Simulation summary

| Formula | Space group | System | Theory | Remark | E_form [eV] |
|---|---|---|---|---|---|
| tetragonal LiCd₂GaS₄ | I4̄2m, tetragonal | neutral V_Cd defect, 32-atom cell, from the pure elements | HSE | doubtful: it includes the strain energy of another functional's geometry | 4.95 |
| orthorhombic Ni₄AuZn₃ | Pmma, orthorhombic | neutral Au_Zn defect (site 2 of 3), 32-atom cell, from the pure elements | r2SCAN+rVV10 | - | 0.72 |
| monoclinic NaAuSe₂ | P2₁/c, monoclinic | neutral Oᵢ defect, 32-atom cell, from the pure elements | r2SCAN+D3(BJ) | doubtful: it includes the strain energy of another functional's geometry | -0.87 |
| TaPt9Cu2 | P4/mmm | neutral Pt vacancy (site 1 of 4), 24-atom cell, from the pure elements | r2SCAN+SOC | doubtful: it includes the strain energy of another functional's geometry | 1.49 |
| monoclinic Au₂Cu₃InSn₆ | Cm, monoclinic | neutral V_Cu defect (next to 1 Au, 1 Cu and 6 Sn), 36-atom cell, from the pure elements | BEEF-vdW | doubtful: it includes the strain energy of another functional's geometry | 0.07 |
| Sc2Bi2Sb2Te9 | - | neutral Sb-on-Te antisite (site 8 of 9) in a sheet, 30-atom cell, from the pure elements | r²SCAN | - | 1.05 |
| orthorhombic YbMgGe | Pnma, orthorhombic | neutral Hᵢ defect, 24-atom cell, from the pure elements | MS-PBEl | doubtful: it includes the strain energy of another functional's geometry | 0.22 |
| monoclinic Ge₄Bi₃InTe₁₀ | Pm, monoclinic | neutral V_Te defect (site 5 of 10), 36-atom cell, from the pure elements | HSE | doubtful: it includes the strain energy of another functional's geometry | 1.26 |
| tetragonal Mg₂Rh₂Zn | P4/mbm, tetragonal | neutral Mg_Zn defect, 40-atom cell, from the pure elements | r²SCAN | - | 0.31 |
| trigonal Mg₂HgZnS₄ | P3m1, trigonal | neutral Fᵢ defect, 32-atom cell, from the pure elements | SevenNet-l3i5 (machine-learned potential) | - | -2.81 |
| tetragonal Ti₂Ni₂Cu₂InAl | P4̄m2, tetragonal | neutral V_Ti defect (8-fold site), 32-atom cell, from the pure elements | HSE | doubtful: it includes the strain energy of another functional's geometry | 2.02 |
| tetragonal InGaPAs | P4̄m2, tetragonal | neutral As_P defect (next to 4 Ga), 32-atom cell, from the pure elements | PET-OMat-S (machine-learned potential) | - | 0.06 |
| orthorhombic TiTaNbCo₉ | Amm2, orthorhombic | neutral V_Co defect (next to 8 Co, 1 Nb, 1 Ta and 2 Ti), 24-atom cell, from the pure elements | DFT-LDA | doubtful: it includes the strain energy of another functional's geometry | 2.37 |
| monoclinic NiAgS₄ | P2/c, monoclinic | neutral V_Ag defect, 24-atom cell, from the pure elements | HSE | doubtful: it includes the strain energy of another functional's geometry | 0.88 |
| tetragonal ZrIr₂Pt | P4/mmm, tetragonal | neutral V_Ir defect, 32-atom cell, from the pure elements | GGA-PBEsol | - | 2.40 |
| orthorhombic CuAsSe₂ | Pnma, orthorhombic | neutral Cuᵢ defect, 32-atom cell, from the pure elements | DFT-LDA | doubtful: it includes the strain energy of another functional's geometry | 0.49 |